DFT results

- lone Nb ad-atom directly on AlN(10$\bar{1}$0), with no layer in between, no reaction with the surface: HSE06+D3(BJ)//r2SCAN+rVV10 (remark: the same calculation in r2SCAN+rVV10 missed its lab check) adatom binding energy E$_{b}$, free-atom reference (positive = bound) 3.83 eV
- lone Nb ad-atom directly on InP(110), with no layer in between, any adsorbate–surface reaction included: r2SCAN+rVV10 (remark: this method missed its lab check; may include a change of the surface itself; an atom lies within the surface; it reacts with the surface, and a lower structure may well be missing) adatom binding energy E$_{b}$, free-atom reference (positive = bound) 5.67 eV
- single Bi adatom on monolayer MoTe$_{2}$, no reaction with the surface: r2SCAN+rVV10 (remark: this method missed its lab check) adatom binding energy E$_{b}$, free-atom reference (positive = bound) 0.37 eV
- lone Zn ad-atom directly on RuAl(110), with no layer in between, no reaction with the surface: RPBE (remark: the same calculation in r2SCAN+rVV10 missed its lab check) adatom binding energy E$_{b}$, free-atom reference (positive = bound) 1.17 eV
- Mn adatom on Ti(0001), no reaction with the surface: r2SCAN+rVV10 (remark: this method missed its lab check; the slab's magnetism may be an artefact) adatom binding energy E$_{b}$, free-atom reference (positive = bound) 3.08 eV